crystal, space group, theory, remark, formation energy per atom [eV/atom]
RuCuBi2O6, R3, AM05, not the ground state; doubtful, -0.97
ordered Si1.5Ge0.5C3, Cm, r²SCAN, -, 0.69
Cs2HgSnS4, C2, LAK, doubtful: it includes the strain energy of another functional's geometry, -0.92
La2Ir2Ni, Immm, PBEsol, -, -0.53
CdSn2ZnO4, Pm, r²SCAN, -, -1.32
Na2LiTl2Br5, C2/m, PET-MAD-S 1.6 (machine-learned potential), -, -1.52
NbOBr2, C2, rVV10, -, -1.85
Na2AgBi, Cmcm, PET-OMAD-S+D3(BJ) (machine-learned potential), -, -0.25
TlHF2, R-3m, r²SCAN, -, -1.80
KBiSSe, R3m, r²SCAN, -, -0.93
CdSiN2, I-42d, HSE06, doubtful: it includes the strain energy of another functional's geometry, -0.61
Pb2Sn2SeSTe2, P2/m, optB88-vdW, -, -0.47
Mo4AlGeC2, P-6m2, HSE06, doubtful: it includes the strain energy of another functional's geometry, -0.12
ZrCoZnIn, F-43m, LDA, doubtful: it includes the strain energy of another functional's geometry, -0.28
Cs2SiS3, C2/m, PBEsol, -, -1.20
Ba2CdF6, Immm, SevenNet-0 (machine-learned potential), -, -3.26